Relaxed structures from a DFT study of AlMe2(OiPr) adsorbed on W(110), with half a layer of O in threefold hollows (2×1)

They can include metastable forms and reference structures, such as a clean host or a free molecule. Learned potentials proposed many of the starting structures, and made any amorphous part.

A slab (AlC5H13O9W64), relaxed in r2SCAN+rVV10 with the first 32 atoms held:
92
Lattice="10.9511 0 0 -3.6504 10.3248 0 0 0 32" pbc="T T F"
W 0.913 1.291 5
W 3.65 1.291 5
W 6.388 1.291 5
W 9.126 1.291 5
W 0 3.872 5
W 2.738 3.872 5
W 5.476 3.872 5
W 8.213 3.872 5
W -0.913 6.453 5
W 1.825 6.453 5
W 4.563 6.453 5
W 7.301 6.453 5
W -1.825 9.034 5
W 0.913 9.034 5
W 3.65 9.034 5
W 6.388 9.034 5
W 0 0 7.235
W 2.738 0 7.235
W 5.476 0 7.235
W 8.213 0 7.235
W -0.913 2.581 7.235
W 1.825 2.581 7.235
W 4.563 2.581 7.235
W 7.301 2.581 7.235
W -1.825 5.162 7.235
W 0.913 5.162 7.235
W 3.65 5.162 7.235
W 6.388 5.162 7.235
W -2.738 7.744 7.235
W 0 7.744 7.235
W 2.738 7.744 7.235
W 5.476 7.744 7.235
W 6.376 9.058 9.442
W 0.902 1.301 9.491
W 3.63 1.294 9.457
W 6.372 1.299 9.497
W 9.103 1.306 9.454
W -0.009 3.88 9.495
W 2.729 3.891 9.484
W 5.451 3.897 9.509
W 8.19 3.884 9.454
W -0.92 6.461 9.491
W 1.831 6.451 9.48
W 4.555 6.462 9.52
W 7.283 6.469 9.453
W -1.832 9.043 9.497
W 0.898 9.041 9.458
W 3.641 9.045 9.493
W 10.849 0.088 11.65
W 4.456 2.633 11.639
W 9 5.254 11.65
W 5.379 0.071 11.669
W 1.819 2.537 11.701
W 7.3 2.566 11.709
W 9.92 2.656 11.657
W 0.905 5.118 11.704
W 6.398 5.149 11.702
W 0.024 7.71 11.711
W 2.649 7.811 11.652
W 5.505 7.763 11.675
W 8.13 7.835 11.652
W -0.893 10.291 11.715
W 4.572 10.312 11.704
W 3.501 5.156 11.905
O 0.383 3.468 12.848
O -0.489 6.049 12.847
O 4.097 8.667 12.836
O 1.329 0.89 12.853
O 6.803 0.911 12.855
O 5.89 3.482 12.85
O -1.396 8.643 12.857
O 5.16 6.215 12.974
O 3.5 4.792 13.982
H 2.296 3.134 14.112
C 2.73 3.867 14.8
H 1.009 5.179 14.803
Al 4.755 5.942 14.762
H 4.47 2.646 15.196
H 6.624 4.198 15.236
H 2.864 7.668 15.179
H 7.22 5.849 15.35
C 1.617 4.609 15.507
C 6.366 5.2 15.585
C 3.828 7.421 15.635
H 4.429 8.335 15.611
C 3.656 3.126 15.742
H 0.965 3.895 16.011
H 3.087 2.358 16.269
H 2.024 5.297 16.251
H 4.089 3.795 16.491
H 6.301 5.168 16.677
H 3.642 7.199 16.692

A slab (AlC5H13O9W64), relaxed in r2SCAN+rVV10 with the first 32 atoms held:
92
Lattice="10.9511 0 0 -3.6504 10.3248 0 0 0 32" pbc="T T F"
W 0.913 1.291 5
W 3.65 1.291 5
W 6.388 1.291 5
W 9.126 1.291 5
W 0 3.872 5
W 2.738 3.872 5
W 5.476 3.872 5
W 8.213 3.872 5
W -0.913 6.453 5
W 1.825 6.453 5
W 4.563 6.453 5
W 7.301 6.453 5
W -1.825 9.034 5
W 0.913 9.034 5
W 3.65 9.034 5
W 6.388 9.034 5
W 0 0 7.235
W 2.738 0 7.235
W 5.476 0 7.235
W 8.213 0 7.235
W -0.913 2.581 7.235
W 1.825 2.581 7.235
W 4.563 2.581 7.235
W 7.301 2.581 7.235
W -1.825 5.162 7.235
W 0.913 5.162 7.235
W 3.65 5.162 7.235
W 6.388 5.162 7.235
W -2.738 7.744 7.235
W 0 7.744 7.235
W 2.738 7.744 7.235
W 5.476 7.744 7.235
W 9.107 1.302 9.448
W 0.906 1.304 9.489
W 3.633 1.305 9.457
W 6.378 1.298 9.494
W -0.007 3.883 9.498
W 2.721 3.886 9.463
W 5.468 3.878 9.49
W 8.201 3.882 9.452
W -0.932 6.475 9.51
W 1.807 6.465 9.456
W 4.551 6.457 9.503
W 7.278 6.47 9.473
W -1.833 9.043 9.515
W 0.896 9.044 9.462
W 3.651 9.036 9.5
W 6.377 9.037 9.478
W 10.854 0.124 11.621
W 5.377 0.084 11.657
W 1.843 2.564 11.712
W 7.323 2.552 11.704
W 4.463 2.656 11.652
W 9.947 2.661 11.665
W 0.931 5.141 11.717
W 6.395 5.119 11.677
W 9.018 5.248 11.657
W 3.537 5.259 11.654
W 0.015 7.723 11.718
W 2.654 7.823 11.663
W -0.897 10.291 11.711
W 4.573 10.308 11.704
W 5.519 7.775 11.782
W 8.113 7.771 11.755
O 1.365 0.924 12.848
O 5.899 3.47 12.832
O 6.819 0.913 12.852
O 0.416 3.491 12.859
O -0.483 6.064 12.862
O -1.37 8.661 12.896
O 4.044 8.669 12.877
O 5.043 6.004 12.972
O 6.706 7.829 13.745
H -3.278 9.633 14.011
H 5.253 10.086 14.486
H 8.145 5.06 14.606
Al 5.853 6.357 14.614
C 7.102 8.946 14.639
H 6.823 4.036 15.151
C 7.21 5.058 15.175
H -2.115 7.801 15.238
C 5.933 9.694 15.241
H 3.692 7.51 15.439
C -2.913 8.389 15.691
H 9.987 0.219 15.796
C 4.377 6.751 15.826
H 3.797 5.826 15.938
H 5.36 9.075 15.929
H 7.483 5.273 16.215
H -2.462 9.218 16.24
H 7.499 7.77 16.415
H 4.677 7.048 16.834

A slab (AlC5H13O9W64), relaxed in r2SCAN+rVV10 with the first 32 atoms held:
92
Lattice="10.9511 0 0 -3.6504 10.3248 0 0 0 32" pbc="T T F"
W 0.913 1.291 5
W 3.65 1.291 5
W 6.388 1.291 5
W 9.126 1.291 5
W 0 3.872 5
W 2.738 3.872 5
W 5.476 3.872 5
W 8.213 3.872 5
W -0.913 6.453 5
W 1.825 6.453 5
W 4.563 6.453 5
W 7.301 6.453 5
W -1.825 9.034 5
W 0.913 9.034 5
W 3.65 9.034 5
W 6.388 9.034 5
W 0 0 7.235
W 2.738 0 7.235
W 5.476 0 7.235
W 8.213 0 7.235
W -0.913 2.581 7.235
W 1.825 2.581 7.235
W 4.563 2.581 7.235
W 7.301 2.581 7.235
W -1.825 5.162 7.235
W 0.913 5.162 7.235
W 3.65 5.162 7.235
W 6.388 5.162 7.235
W -2.738 7.744 7.235
W 0 7.744 7.235
W 2.738 7.744 7.235
W 5.476 7.744 7.235
W 7.284 6.463 9.444
W 6.373 9.063 9.438
W 0.903 1.303 9.493
W 3.64 1.294 9.465
W 6.375 1.302 9.509
W 9.099 1.306 9.467
W -0.011 3.875 9.488
W 2.726 3.876 9.468
W 5.457 3.882 9.511
W 8.179 3.882 9.455
W -0.919 6.45 9.469
W 1.823 6.459 9.46
W 4.555 6.455 9.517
W -1.822 9.044 9.486
W 0.91 9.038 9.474
W 3.642 9.046 9.521
W 9.015 5.266 11.62
W 5.539 7.77 11.627
W -2.784 7.874 11.607
W 5.365 0.065 11.705
W 10.848 0.101 11.66
W 1.831 2.536 11.709
W 4.464 2.644 11.665
W 7.292 2.566 11.723
W 9.922 2.662 11.666
W 0.912 5.108 11.691
W 0.026 7.723 11.704
W 2.686 7.782 11.699
W -0.922 10.316 11.695
W 4.576 10.314 11.722
W 3.466 5.214 11.753
W 6.431 5.2 11.756
O -0.479 6.009 12.846
O 1.326 0.9 12.866
O 6.869 0.934 12.892
O 0.397 3.46 12.852
O 5.885 3.529 12.877
O -1.402 8.658 12.852
O 4.223 8.466 13.066
O 5.997 6.522 13.266
C 1.489 8.558 13.516
H 1.468 9.646 13.783
O 3.595 5.576 13.918
H 0.511 8.214 13.889
Al 4.618 7.051 14.231
H 2.2 8.129 14.227
H 2.455 2.977 14.351
H 4.206 3.083 14.688
H 1 5.088 14.676
C 3.213 3.387 15.021
C 3.106 4.889 15.129
C 1.706 5.358 15.462
H 1.673 6.438 15.611
H 3.788 5.215 15.923
H 3.034 2.954 16.007
C 4.756 7.663 16.062
H 5.257 8.635 16.08
H 1.375 4.881 16.386
H 3.785 7.797 16.547
H 5.34 6.986 16.691

A slab (AlC5H13O9W64), relaxed in r2SCAN+rVV10 with the first 32 atoms held:
92
Lattice="10.9511 0 0 -3.6504 10.3248 0 0 0 32" pbc="T T F"
W 0.913 1.291 5
W 3.65 1.291 5
W 6.388 1.291 5
W 9.126 1.291 5
W 0 3.872 5
W 2.738 3.872 5
W 5.476 3.872 5
W 8.213 3.872 5
W -0.913 6.453 5
W 1.825 6.453 5
W 4.563 6.453 5
W 7.301 6.453 5
W -1.825 9.034 5
W 0.913 9.034 5
W 3.65 9.034 5
W 6.388 9.034 5
W 0 0 7.235
W 2.738 0 7.235
W 5.476 0 7.235
W 8.213 0 7.235
W -0.913 2.581 7.235
W 1.825 2.581 7.235
W 4.563 2.581 7.235
W 7.301 2.581 7.235
W -1.825 5.162 7.235
W 0.913 5.162 7.235
W 3.65 5.162 7.235
W 6.388 5.162 7.235
W -2.738 7.744 7.235
W 0 7.744 7.235
W 2.738 7.744 7.235
W 5.476 7.744 7.235
W 8.194 3.884 9.447
W 7.288 6.475 9.433
W 6.37 9.052 9.445
W 0.906 1.297 9.488
W 3.637 1.295 9.476
W 6.37 1.306 9.521
W 9.098 1.306 9.457
W -0.013 3.882 9.487
W 2.731 3.891 9.482
W 5.458 3.883 9.512
W -0.918 6.463 9.488
W 1.824 6.458 9.473
W 4.551 6.458 9.518
W -1.836 9.038 9.482
W 0.9 9.044 9.472
W 3.634 9.048 9.507
W 10.846 0.092 11.649
W 9.9 2.67 11.647
W 6.429 5.172 11.624
W 8.136 7.864 11.633
W 5.374 0.044 11.73
W 1.786 2.549 11.687
W 4.404 2.602 11.694
W 7.3 2.579 11.725
W 0.897 5.126 11.697
W 9.017 5.266 11.65
W 0.02 7.721 11.712
W 5.501 7.74 11.695
W 2.655 7.81 11.675
W -0.912 10.31 11.727
W 4.567 10.31 11.706
W 3.479 5.173 11.788
O 1.29 0.912 12.859
O 6.899 0.937 12.885
O 0.397 3.477 12.851
O -0.5 6.064 12.852
O -1.395 8.614 12.877
O 4.112 8.65 12.869
O 5.949 3.578 13.014
O 5.225 6.11 13.002
C 4.232 0.768 13.553
H 3.26 0.427 13.94
H 4.268 1.835 13.864
O 3.564 4.525 14.106
H 4.987 0.257 14.165
Al 5.305 4.777 14.241
H 0.907 5.373 14.575
H 1.528 2.876 14.841
H 2.14 6.6 14.929
C 2.769 4.574 15.331
C 1.711 5.65 15.256
C 2.203 3.201 15.633
H 3.001 2.465 15.747
H 7.334 5.075 15.708
C 6.264 4.963 15.903
H 3.472 4.843 16.132
H 1.27 5.794 16.245
H 5.945 5.841 16.471
H 1.64 3.233 16.569
H 6.145 4.091 16.551

A slab (AlC5H13O9W64), relaxed in r2SCAN+rVV10 with the first 32 atoms held:
92
Lattice="10.9511 0 0 -3.6504 10.3248 0 0 0 32" pbc="T T F"
W 0.913 1.291 5
W 3.65 1.291 5
W 6.388 1.291 5
W 9.126 1.291 5
W 0 3.872 5
W 2.738 3.872 5
W 5.476 3.872 5
W 8.213 3.872 5
W -0.913 6.453 5
W 1.825 6.453 5
W 4.563 6.453 5
W 7.301 6.453 5
W -1.825 9.034 5
W 0.913 9.034 5
W 3.65 9.034 5
W 6.388 9.034 5
W 0 0 7.235
W 2.738 0 7.235
W 5.476 0 7.235
W 8.213 0 7.235
W -0.913 2.581 7.235
W 1.825 2.581 7.235
W 4.563 2.581 7.235
W 7.301 2.581 7.235
W -1.825 5.162 7.235
W 0.913 5.162 7.235
W 3.65 5.162 7.235
W 6.388 5.162 7.235
W -2.738 7.744 7.235
W 0 7.744 7.235
W 2.738 7.744 7.235
W 5.476 7.744 7.235
W 3.634 1.31 9.449
W 0.901 9.054 9.431
W 0.903 1.298 9.499
W 6.382 1.299 9.494
W 9.11 1.297 9.46
W -0.018 3.877 9.501
W 2.71 3.887 9.474
W 5.458 3.89 9.495
W 8.196 3.874 9.453
W 1.813 6.449 9.469
W -0.924 6.461 9.496
W 4.557 6.461 9.496
W 7.292 6.476 9.474
W -1.84 9.043 9.514
W 3.645 9.041 9.49
W 6.39 9.044 9.476
W 5.397 0.084 11.647
W 9.018 5.234 11.629
W 0.026 7.748 11.621
W 2.621 7.867 11.641
W 2.769 0 11.692
W 10.865 0.073 11.666
W 7.317 2.55 11.712
W 1.812 2.554 11.714
W 4.451 2.668 11.654
W 9.943 2.679 11.667
W 6.386 5.125 11.685
W 3.509 5.185 11.746
W 5.454 7.697 11.688
W 4.591 10.302 11.712
W 0.924 5.182 11.787
W 8.044 7.761 11.817
O 1.369 0.899 12.861
O 6.81 0.901 12.856
O 0.412 3.447 12.898
O 5.893 3.476 12.854
O 5.018 6.069 12.86
O 4.087 8.641 12.858
O -0.519 6.135 13.033
O -1.171 8.713 12.993
C 2.425 5.522 13.71
O 8.102 7.259 14.042
H 1.439 5.244 14.098
H 2.664 6.51 14.116
H 3.104 4.784 14.164
Al -1.094 7.399 14.247
H 6.686 5.781 14.26
H 5.681 7.999 14.785
C 7.219 6.49 14.896
H 8.752 5.042 15.401
C 6.229 7.433 15.54
H 0.904 8.137 15.594
C -0.039 7.64 15.842
C 8.027 5.694 15.902
H 5.504 6.869 16.13
H 6.745 8.138 16.197
H 0.211 6.692 16.324
H 7.359 5.048 16.474
H 8.55 6.343 16.608
H -0.546 8.264 16.583

The free adsorbate (AlC5H13O), relaxed in r2SCAN+rVV10:
20
AlC5H13O
Al 1.113 0.772 -0.164
C 2.998 0.891 -0.612
H 3.221 1.793 -1.189
H 3.344 0.03 -1.187
H 3.614 0.952 0.29
C 0.132 2.217 0.706
H 0.779 3.059 0.964
H -0.354 1.883 1.627
H -0.665 2.602 0.064
C -2.047 -0.38 -0.545
C -0.877 -1.35 -0.48
C -0.908 -2.183 0.792
O 0.362 -0.685 -0.58
H -2.996 -0.919 -0.554
H -1.991 0.228 -1.45
H -2.041 0.286 0.32
H -0.942 -2.03 -1.341
H -0.053 -2.859 0.822
H -0.864 -1.529 1.667
H -1.823 -2.775 0.851

A slab (AlC5H13O9W64), relaxed in rev-vdW-DF2 with the first 32 atoms held:
92
Lattice="10.9873 0 0 -3.6624 10.3589 0 0 0 32.1056" pbc="T T F"
W 0.916 1.295 5.017
W 3.662 1.295 5.017
W 6.409 1.295 5.017
W 9.156 1.295 5.017
W 0 3.885 5.017
W 2.747 3.885 5.017
W 5.494 3.885 5.017
W 8.24 3.885 5.017
W -0.916 6.474 5.017
W 1.831 6.474 5.017
W 4.578 6.474 5.017
W 7.325 6.474 5.017
W -1.831 9.064 5.017
W 0.916 9.064 5.017
W 3.662 9.064 5.017
W 6.409 9.064 5.017
W 0 0 7.259
W 2.747 0 7.259
W 5.494 0 7.259
W 8.24 0 7.259
W -0.916 2.59 7.259
W 1.831 2.59 7.259
W 4.578 2.59 7.259
W 7.325 2.59 7.259
W -1.831 5.179 7.259
W 0.916 5.179 7.259
W 3.662 5.179 7.259
W 6.409 5.179 7.259
W -2.747 7.77 7.259
W 0 7.77 7.259
W 2.747 7.77 7.259
W 5.494 7.77 7.259
W 0.905 1.305 9.519
W 3.641 1.299 9.485
W 6.392 1.303 9.526
W 9.132 1.312 9.482
W -0.01 3.893 9.523
W 2.738 3.906 9.513
W 5.469 3.91 9.536
W 8.216 3.898 9.483
W -0.925 6.482 9.52
W 1.836 6.474 9.508
W 7.306 6.493 9.482
W -1.839 9.073 9.526
W 0.9 9.073 9.487
W 3.652 9.075 9.523
W 6.396 9.09 9.47
W 4.568 6.481 9.551
W 5.393 0.079 11.706
W 10.88 0.095 11.688
W 1.818 2.549 11.734
W 4.466 2.648 11.674
W 7.318 2.579 11.74
W 9.948 2.671 11.693
W 0.903 5.139 11.735
W 6.411 5.17 11.734
W 9.025 5.279 11.689
W 0.02 7.74 11.744
W 2.656 7.84 11.689
W 5.519 7.793 11.707
W 8.153 7.868 11.688
W -0.901 10.33 11.747
W 4.582 10.351 11.735
W 3.504 5.176 11.952
O 1.335 0.896 12.899
O 6.829 0.918 12.899
O 0.384 3.484 12.892
O 5.915 3.498 12.895
O -0.488 6.074 12.893
O -1.396 8.676 12.901
O 4.112 8.701 12.88
O 5.178 6.242 13.017
O 3.51 4.815 14.038
H 2.301 3.147 14.146
Al 4.768 5.987 14.829
C 2.749 3.865 14.852
H 1.016 5.179 14.91
H 4.502 2.623 15.19
H 2.841 7.695 15.235
H 6.661 4.248 15.285
H 7.236 5.917 15.465
C 1.641 4.589 15.595
C 6.382 5.243 15.663
C 3.815 7.466 15.696
H 4.408 8.395 15.67
C 3.689 3.092 15.763
H 0.993 3.853 16.093
H 3.12 2.301 16.273
H 2.055 5.263 16.36
H 4.134 3.738 16.536
H 6.29 5.175 16.759
H 3.632 7.237 16.76

A slab (AlC5H13O9W64), relaxed in vdW-DF2 with the first 32 atoms held:
92
Lattice="11.2424 0 0 -3.7475 10.5994 0 0 0 32.8512" pbc="T T F"
W 0.937 1.325 5.133
W 3.747 1.325 5.133
W 6.558 1.325 5.133
W 9.369 1.325 5.133
W 0 3.975 5.133
W 2.811 3.975 5.133
W 5.622 3.975 5.133
W 8.431 3.975 5.133
W -0.937 6.625 5.133
W 1.873 6.625 5.133
W 4.684 6.625 5.133
W 7.495 6.625 5.133
W -1.874 9.274 5.133
W 0.937 9.274 5.133
W 3.747 9.274 5.133
W 6.558 9.274 5.133
W 0 0 7.427
W 2.811 0 7.427
W 5.622 0 7.427
W 8.431 0 7.427
W -0.937 2.65 7.427
W 1.873 2.65 7.427
W 4.684 2.65 7.427
W 7.495 2.65 7.427
W -1.874 5.299 7.427
W 0.937 5.299 7.427
W 3.747 5.299 7.427
W 6.558 5.299 7.427
W -2.811 7.95 7.427
W 0 7.95 7.427
W 2.811 7.95 7.427
W 5.622 7.95 7.427
W 0.927 1.335 9.742
W 3.726 1.329 9.707
W 9.345 1.342 9.704
W -0.008 3.983 9.748
W 2.803 3.997 9.736
W 8.407 3.988 9.705
W -0.945 6.633 9.742
W 1.883 6.622 9.732
W 7.477 6.644 9.702
W 0.921 9.284 9.708
W 3.74 9.286 9.747
W 6.544 9.3 9.692
W 6.544 1.332 9.75
W 5.597 4.002 9.761
W 4.678 6.63 9.784
W -1.88 9.284 9.751
W 4.555 2.71 11.947
W 5.509 0.079 11.98
W 11.124 0.097 11.96
W 1.876 2.595 12.006
W 7.504 2.63 12.017
W 10.17 2.732 11.968
W 0.942 5.247 12.01
W 6.58 5.284 12.01
W 9.224 5.401 11.96
W 0.04 7.91 12.018
W 2.707 8.024 11.958
W 5.666 7.962 11.988
W 8.336 8.053 11.96
W -0.901 10.559 12.026
W 4.707 10.582 12.013
W 3.563 5.288 12.264
O 1.371 0.906 13.176
O 6.988 0.927 13.177
O 0.398 3.547 13.174
O 6.056 3.569 13.171
O -0.492 6.201 13.168
O -1.424 8.865 13.18
O 4.21 8.892 13.158
O 5.334 6.381 13.331
O 3.576 5.003 14.415
H 2.238 3.422 14.6
Al 4.928 6.13 15.158
C 2.74 4.105 15.28
H 1.085 5.522 15.324
H 4.415 2.759 15.637
H 6.692 4.26 15.643
H 3.149 7.993 15.619
H 7.394 5.868 15.811
C 1.686 4.933 16.019
C 6.493 5.272 16.006
H 4.764 8.557 16.022
C 4.104 7.683 16.054
C 3.643 3.283 16.205
H 1.014 4.259 16.556
H 3.03 2.54 16.721
H 2.147 5.608 16.743
H 4.129 3.902 16.962
H 6.387 5.223 17.096
H 3.928 7.462 17.114

A slab (AlC5H13O9W64), relaxed in rev-vdW-DF2 with the first 32 atoms held:
92
Lattice="10.9873 0 0 -3.6624 10.3589 0 0 0 32.1056" pbc="T T F"
W 0.916 1.295 5.017
W 3.662 1.295 5.017
W 6.409 1.295 5.017
W 9.156 1.295 5.017
W 0 3.885 5.017
W 2.747 3.885 5.017
W 5.494 3.885 5.017
W 8.24 3.885 5.017
W -0.916 6.474 5.017
W 1.831 6.474 5.017
W 4.578 6.474 5.017
W 7.325 6.474 5.017
W -1.831 9.064 5.017
W 0.916 9.064 5.017
W 3.662 9.064 5.017
W 6.409 9.064 5.017
W 0 0 7.259
W 2.747 0 7.259
W 5.494 0 7.259
W 8.24 0 7.259
W -0.916 2.59 7.259
W 1.831 2.59 7.259
W 4.578 2.59 7.259
W 7.325 2.59 7.259
W -1.831 5.179 7.259
W 0.916 5.179 7.259
W 3.662 5.179 7.259
W 6.409 5.179 7.259
W -2.747 7.77 7.259
W 0 7.77 7.259
W 2.747 7.77 7.259
W 5.494 7.77 7.259
W 0.906 1.302 9.529
W 3.645 1.316 9.478
W 6.402 1.304 9.523
W 9.14 1.302 9.488
W -0.018 3.89 9.531
W 2.718 3.901 9.502
W 5.475 3.904 9.525
W 8.222 3.887 9.481
W -0.926 6.481 9.523
W 1.818 6.471 9.498
W 4.572 6.482 9.523
W 7.316 6.499 9.503
W -1.847 9.07 9.545
W 0.903 9.087 9.46
W 3.656 9.071 9.518
W 6.41 9.075 9.503
W 2.773 0.005 11.725
W 5.411 0.095 11.685
W 10.898 0.075 11.705
W 1.812 2.567 11.747
W 7.335 2.562 11.744
W 4.461 2.684 11.693
W 9.97 2.691 11.703
W 6.4 5.144 11.718
W 9.043 5.255 11.666
W 5.468 7.726 11.721
W 0.022 7.775 11.653
W 2.629 7.903 11.674
W 4.602 10.338 11.745
W 0.922 5.202 11.824
W 3.518 5.207 11.78
W 8.063 7.792 11.854
O 1.374 0.907 12.906
O 6.837 0.907 12.902
O 0.409 3.461 12.941
O 5.919 3.489 12.901
O 5.034 6.091 12.903
O 4.103 8.672 12.904
O -1.174 8.748 13.034
O -0.519 6.158 13.075
C 2.426 5.514 13.758
O 8.127 7.286 14.098
H 3.12 4.77 14.2
H 1.44 5.214 14.156
H 2.659 6.507 14.174
H 6.671 5.831 14.31
Al -1.094 7.432 14.304
H 5.722 8.06 14.908
C 7.24 6.512 14.958
H 8.751 5.003 15.39
C 6.28 7.466 15.645
H 0.906 8.2 15.656
C 8.049 5.664 15.928
C -0.033 7.68 15.906
H 5.552 6.901 16.247
H 6.827 8.154 16.309
H 0.235 6.723 16.381
H 7.37 5.014 16.499
H 8.606 6.282 16.649
H -0.558 8.293 16.655

A slab (AlC5H13O9W64), relaxed in vdW-DF2 with the first 32 atoms held:
92
Lattice="11.2424 0 0 -3.7475 10.5994 0 0 0 32.8512" pbc="T T F"
W 0.937 1.325 5.133
W 3.747 1.325 5.133
W 6.558 1.325 5.133
W 9.369 1.325 5.133
W 0 3.975 5.133
W 2.811 3.975 5.133
W 5.622 3.975 5.133
W 8.431 3.975 5.133
W -0.937 6.625 5.133
W 1.873 6.625 5.133
W 4.684 6.625 5.133
W 7.495 6.625 5.133
W -1.874 9.274 5.133
W 0.937 9.274 5.133
W 3.747 9.274 5.133
W 6.558 9.274 5.133
W 0 0 7.427
W 2.811 0 7.427
W 5.622 0 7.427
W 8.431 0 7.427
W -0.937 2.65 7.427
W 1.873 2.65 7.427
W 4.684 2.65 7.427
W 7.495 2.65 7.427
W -1.874 5.299 7.427
W 0.937 5.299 7.427
W 3.747 5.299 7.427
W 6.558 5.299 7.427
W -2.811 7.95 7.427
W 0 7.95 7.427
W 2.811 7.95 7.427
W 5.622 7.95 7.427
W 3.725 1.345 9.71
W 6.554 1.335 9.747
W 9.362 1.332 9.713
W 2.781 3.994 9.732
W 8.414 3.975 9.703
W 1.859 6.62 9.725
W 4.685 6.627 9.739
W 7.485 6.639 9.71
W 0.921 9.3 9.683
W 3.749 9.284 9.73
W 6.557 9.293 9.695
W 0.939 1.331 9.761
W -0.015 3.984 9.763
W 5.601 3.994 9.754
W -0.942 6.627 9.754
W -1.88 9.28 9.784
W 5.555 0.116 11.944
W 2.701 8.097 11.92
W 11.186 0.052 11.981
W 1.87 2.621 12.034
W 7.533 2.612 12.021
W 4.556 2.743 11.972
W 10.192 2.759 11.977
W 6.566 5.232 12.004
W 9.238 5.358 11.953
W 5.614 7.877 11.975
W 0.087 7.995 11.966
W 8.198 7.989 12.017
W 4.754 10.569 12.014
W 0.955 5.334 12.113
W 3.579 5.326 12.086
W -0.878 10.589 12.051
O 1.407 0.933 13.212
O 7.024 0.906 13.176
O 0.412 3.547 13.218
O 6.061 3.546 13.187
O 5.181 6.208 13.194
O 4.22 8.851 13.169
O -0.598 6.356 13.361
O -0.731 9.053 13.553
C 2.531 5.564 14.172
O 8.336 7.685 14.294
H 1.513 5.368 14.525
H 3.144 4.777 14.626
H 2.837 6.534 14.568
Al -1.138 7.645 14.636
H 6.314 7.913 14.684
C 7.222 7.821 15.279
H 7.521 9.97 15.438
H 6.991 5.672 15.482
C 7.127 6.547 16.121
C 7.405 9.105 16.095
H 0.763 7.49 16.32
C -0.328 7.456 16.401
H 8.021 6.406 16.734
H -2.965 9.043 16.75
H 6.524 9.267 16.721
H 6.264 6.614 16.789
H -0.587 6.5 16.867
H -0.628 8.252 17.087
